Computed values

SnPbAu2O4 (P-3m1), pressurized to 10 GPa | GGA-PBE | near-Fermi-level density of states (DOS, window half-width ≈ 0.2 eV) 0.324 states/eV per atom